Calculated properties

- bixbyite indium oxide (No. 206), substitutional ruthenium on the indium site (RuIn), crystallographic site 8a located at 0, 0, 0: r2SCAN with HSE06 band edges (remark: further charges may be stable) transition level above valence band (+2/+1) 1.66 eV, transition level below conduction band (+2/+1) 0.94 eV
- Ti₈PdZn₃ (001) surface (No. 123), top layer Zn, then Ti, Ti and Pd: DFT-r2SCAN work function 3.90 eV
- Na₃Sn₂ClF₆ (No. 167), substitutional terbium on the sodium site (TbNa), Wyckoff position 12c at (0, 0, 0.18): r2SCAN with HSE06 band edges (remark: further charges may be stable) emission width at 300 K (hole capture at charge +1) 0.63 eV
- Ag2HgSnSeS3 (Cm), Se vacancy, in the growth that favours it most: r2SCAN+rVV10 with HSE06 band edges (remark: further charges may be stable) formation energy with Fermi level in mid gap 1.19 eV